[r²SCAN on r²SCAN+rVV10 geometries] (2×1)-reconstructed bare diamond(100) surface with unbuckled dimers, surface C atom (bonded to 3 C, and to O of the adsorbate; 0.1 Å above the adsorbate-free surface's top heavy atom; one of 2 alike) beside reacted acetic acid (split into C2H3O2 (on C) and H (on C)), 0.99 nm⁻² coverage (remark: other products may be lower): ground-state Bader charge of C = 0.47 e, Bader charge on C in the core-hole state, including the charge of the hole = -0.51 e, spread of initial-state C 1s binding-energy shifts over like sites (maximum minus minimum) = 0.23 eV
[r²SCAN on r²SCAN+rVV10 geometries] clean (110) surface of tungsten, C atom (in C4H10AlO; bonded to 3 H and Al) of the adsorbed product of the step AlMe2(OiPr) → AlMe(OiPr)* + Me*, 0.88 nm⁻² coverage (remark: the product may have lower forms): ground-state Bader charge of C = -0.79 e
[r²SCAN on r²SCAN+rVV10 geometries] monoclinic HfO2(-111) fluorinated to 18.3 F atoms/nm², C atom (bonded to 3 H and C; 1.9 Å above the adsorbate-free surface's top heavy atom) of intact adsorbed ZnEt2, 0.76 nm⁻² coverage (remark: the surface is metastable, as it has a lower form; a bond of the surface opens): ground-state Bader charge of C = 0.04 e, Bader charge on C in the core-hole state, including the charge of the hole = -1.06 e, adsorbate's uptake of Bader electrons in response to core ionisation (overstates the charge transfer) = 0.06
[r²SCAN on r²SCAN+rVV10 geometries] bare Ta(110), C atom (bonded to 3 H and C) of intact adsorbed EtSH, coverage 0.81 per nm² (remark: at best metastable, as a reacted form is lower; a charge-transfer final state, so the main line may lie higher): Bader charge on C in the core-hole state, including the charge of the hole = -1.11 e, adsorbate's uptake of Bader electrons in response to core ionisation (overstates the charge transfer) = 0.48
[r²SCAN on r²SCAN+rVV10 geometries] α-cristobalite SiO2(101) with 4.9 single silanols per nm², C atom (in a molecule with no bond to the surface; bonded to 3 H and Hf; one of 2 alike) of intact adsorbed HfCp2Me2, coverage 0.61 per nm²: ground-state Bader charge of C = -0.47 e, Bader charge on C in the core-hole state, including the charge of the hole = -1.21 e, adsorbate's uptake of Bader electrons in response to core ionisation (overstates the charge transfer) = 0.04
[r²SCAN on r²SCAN+rVV10 geometries] a-Al2O3 with OH coverage of 7.2 nm⁻², C atom (in a molecule with no bond to the surface; bonded to 2 H and 2 C) of intact adsorbed (2,4-dimethylpentadienyl)(ethylcyclopentadienyl)ruthenium, 0.90 nm⁻² coverage (remark: one small patch, and a learned potential made the glass; the surface is metastable, as it has a lower form): ground-state Bader charge of C = 0.09 e, Bader charge on C in the core-hole state, including the charge of the hole = -1.08 e, adsorbate's uptake of Bader electrons in response to core ionisation (overstates the charge transfer) = 0.06
[r²SCAN on r²SCAN+rVV10 geometries] bare Ge(100), with buckled dimers (p(2×2)), C atom (in C2H6N; bonded to 3 H and N; one of 2 alike) of the adsorbed product of the step Ta(NMe2)5 → Ta(NMe2)4* + NMe2*, coverage 0.78 per nm² (remark: the product may have lower forms): ground-state Bader charge of C = 0.34 e, Bader charge on C in the core-hole state, including the charge of the hole = -0.77 e, adsorbate's uptake of Bader electrons in response to core ionisation (overstates the charge transfer) = 0.21
[r2SCAN meta-GGA] excess carbon atom in a-W4N, in one cell, at the most stable site, with nearby atoms W 2.09, W 2.17, W 2.18, W 2.28, W 2.33, W 2.37, W 2.43 Å away (remark: a learned potential made the glass): C Bader charge = -1.59 e, C partial volume (approx.) = 3.5 Å³, Δr_max over all host atoms (found for N) = 1.29 Å
[r²SCAN on r²SCAN+rVV10 geometries] clean (0001) surface of titanium, C atom (in C5H7O; bonded to 2 C and O, and to 2 Ti of the surface) of reacted acetylacetone (enol) (split into C5H7O (on Ti), O (on Ti) and H (on Ti)), 0.84 nm⁻² coverage (remark: other products may be lower): ground-state Bader charge of C = -0.08 e, Bader charge on C in the core-hole state, including the charge of the hole = -0.85 e, adsorbate's uptake of Bader electrons in response to core ionisation (overstates the charge transfer) = 0.77
[r²SCAN on r²SCAN+rVV10 geometries] O-precovered Ru(0001) (0.25 ML, hcp sites, 2×2), C atom (bonded to 3 H and Pt; C-Pt 2.12 Å) of intact adsorbed Pt(MeCp)Me3, 0.99 nm⁻² coverage (remark: partly dissociated, with a bond stretched by over 18%): ground-state Bader charge of C = -0.17 e, Bader charge on C in the core-hole state, including the charge of the hole = -1.05 e, adsorbate's uptake of Bader electrons in response to core ionisation (overstates the charge transfer) = 0.89
[r²SCAN on r²SCAN+rVV10 geometries] GaN(0001) with 75% NH2 and 25% NH3 on the top-layer Ga sites, C atom (in C5HF6O2, which has no bond to the surface; bonded to 3 F and C; one of 2 alike) of reacted hexafluoroacetylacetone (enol) (split into C5HF6O2 (with no bond to the surface) and H (on N)), 0.95 nm⁻² coverage (remark: the slab has an unscreened polarization field; other products may be lower): ground-state Bader charge of C = 1.81 e, Bader charge on C in the core-hole state, including the charge of the hole = 0.88 e, adsorbate's uptake of Bader electrons in response to core ionisation (overstates the charge transfer) = 0.08, spread of initial-state C 1s binding-energy shifts over like sites (maximum minus minimum) = 0.14 eV
[r²SCAN on r²SCAN+rVV10 geometries] F/Si(100)-(2×1) (1 ML, one F per dimer atom), C atom (bonded to 3 H and N; C-N 1.45 Å; one of 3 alike) of intact adsorbed HfCp(NMe2)3, 0.85 nm⁻² coverage (remark: partly dissociated, with a bond stretched by over 18%; at best metastable, as a reacted form is lower): ground-state Bader charge of C = 0.46 e, Bader charge on C in the core-hole state, including the charge of the hole = -0.70 e, adsorbate's uptake of Bader electrons in response to core ionisation (overstates the charge transfer) = 0.09, spread of initial-state C 1s binding-energy shifts over like sites (maximum minus minimum) = 0.18 eV
[r²SCAN on r²SCAN+rVV10 geometries] bare GaAs(110) surface, C atom (bonded to 3 H and N; one of 2 alike) of intact adsorbed HNMe2, 0.74 nm⁻² coverage: ground-state Bader charge of C = 0.32 e, Bader charge on C in the core-hole state, including the charge of the hole = -0.78 e, adsorbate's uptake of Bader electrons in response to core ionisation (overstates the charge transfer) = 0.18
[r²SCAN on r²SCAN+rVV10 geometries] surface-hydroxylated m-ZrO2(-111) (4.5 OH_br/nm²), C atom (in C6H17HfN2O; bonded to 2 H, N and C; one of 2 alike) of the adsorbed product of the step O-Hf(NEtMe)3* + H2O → O-Hf(NEtMe)2(OH)* + HNEtMe (earlier: Hf(NEtMe)4 binds at O-H and loses NEtMe as HNEtMe), 0.75 nm⁻² coverage (remark: the product may have lower forms): ground-state Bader charge of C = 0.41 e, Bader charge on C in the core-hole state, including the charge of the hole = -0.71 e, adsorbate's uptake of Bader electrons in response to core ionisation (overstates the charge transfer) = 0.14, spread of initial-state C 1s binding-energy shifts over like sites (maximum minus minimum) = 0.10 eV
[r²SCAN on r²SCAN+rVV10 geometries] bare NiSi (010) substrate (Pnma axes, b < a, c), C atom (bonded to 3 H and N; C-N 1.45 Å; one of 8 alike) of intact adsorbed Ta(NMe2)5, 0.44 nm⁻² coverage (remark: the thin slab distorts; the surface is metastable, as it has a lower form; at best metastable, as a reacted form is lower): ground-state Bader charge of C = 0.36 e, spread of initial-state C 1s binding-energy shifts over like sites (maximum minus minimum) = 0.68 eV
[r²SCAN on r²SCAN+rVV10 geometries] clean (111) surface of copper, C atom (bonded to 3 H and N; one of 6 alike) of intact adsorbed P(NMe2)3, 1.14 nm⁻² coverage: ground-state Bader charge of C = 0.33 e, spread of initial-state C 1s binding-energy shifts over like sites (maximum minus minimum) = 0.28 eV
[r²SCAN on r²SCAN+rVV10 geometries] clean (111) surface of platinum, C atom (bonded to 3 H and C) of intact adsorbed acetic acid, 0.94 nm⁻² coverage: ground-state Bader charge of C = 0.04 e
[r²SCAN on r²SCAN+rVV10 geometries] 0.25 ML O(fcc)/Ir(111)-(2×2), C atom (in C3CoNO4; bonded to O and Co) of reacted Co(CO)3(NO) (split into C2CoNO3 (on Ir) and CO (on Ir and O)), 0.98 nm⁻² coverage (remark: other products may be lower): ground-state Bader charge of C = 1.08 e, Bader charge on C in the core-hole state, including the charge of the hole = 0.47 e, adsorbate's uptake of Bader electrons in response to core ionisation (overstates the charge transfer) = 0.93
[r²SCAN on r²SCAN+rVV10 geometries] clean (101) face of TiO2 in the anatase structure, C atom (bonded to 2 F and C; one of 2 alike) of intact adsorbed hexafluorobutadiene, 0.86 nm⁻² coverage (remark: at best metastable, as a reacted form is lower): ground-state Bader charge of C = 1.14 e, spread of initial-state C 1s binding-energy shifts over like sites (maximum minus minimum) = 0.05 eV
[r2SCAN meta-GGA] 4H-carborundum (space group P63mc), Ge replacing Si paired with F at an interstitial site, 4H host, defect of charge -1 at the Si site having 4 C atoms between 1.88 and 1.89 Å away: average Bader charge of 2 C atoms 1.7 Å from the defect center = -2.40 e, average Bader charge of 2 Si atoms 2.2 Å from the defect center = 2.79 e, net Bader charge of one carbon atom located 2.5 Å from the centre of the defect = -2.73 e, average Bader charge of 2 Si atoms 2.6 Å from the defect center = 2.75 e, net Bader charge of one carbon atom located 2.7 Å from the centre of the defect = -2.47 e, net Bader charge of one carbon atom located 2.8 Å from the centre of the defect = -2.70 e
[r²SCAN on r²SCAN+rVV10 geometries] β-Si3N4(0001) with 6.0 NH2 and 6.0 NH per nm², C atom (in C12H29N3Ta; bonded to 3 H and C; one of 7 alike) of the adsorbed product of the step N-H* + Ta(NtBu)(NEt2)3 → N-Ta(NtBu)(NEt2)2* + HNEt2, coverage 0.67 per nm² (remark: the product may have lower forms): ground-state Bader charge of C = 0.01 e, Bader charge on C in the core-hole state, including the charge of the hole = -1.11 e, adsorbate's uptake of Bader electrons in response to core ionisation (overstates the charge transfer) = 0.10, spread of initial-state C 1s binding-energy shifts over like sites (maximum minus minimum) = 0.35 eV
[r²SCAN on r²SCAN+rVV10 geometries] Si0.5Ge0.5(100) with all dimers as OH–Si–Ge–H, alternating in orientation along the row, C atom (in C5H13AlO; bonded to 3 H and C; one of 2 alike) of reacted AlMe2(OiPr) (turned into C5H14AlO2 (with OH from the slab, on Si)), 0.82 nm⁻² coverage (remark: one random arrangement of the alloy; other products may be lower): ground-state Bader charge of C = 0.03 e, Bader charge on C in the core-hole state, including the charge of the hole = -1.12 e, adsorbate's uptake of Bader electrons in response to core ionisation (overstates the charge transfer) = 0.13, spread of initial-state C 1s binding-energy shifts over like sites (maximum minus minimum) = 0.05 eV
[r²SCAN on r²SCAN+rVV10 geometries] a-InGaZnO4 with OH coverage of 6.9 nm⁻², C atom (bonded to 2 H, N and C; C-N 1.45 Å, C-C 1.53 Å; one of 2 alike) of intact adsorbed SiH2(NEt2)2, 0.43 nm⁻² coverage (remark: one small patch, and a learned potential made the glass; the surface is metastable, as it has a lower form; at best metastable, as a reacted form is lower; a bond of the surface opens): ground-state Bader charge of C = 0.42 e, Bader charge on C in the core-hole state, including the charge of the hole = -0.73 e, adsorbate's uptake of Bader electrons in response to core ionisation (overstates the charge transfer) = 0.10
[r2SCAN meta-GGA] hexagonal pentatitanium trisilicide (Ti5Si3) (space group P63/mcm), C at an interstitial site, most stable position, C coordination: 6 Ti: Bader charge on C = -1.95 e, C Bader volume = 13.3 Å³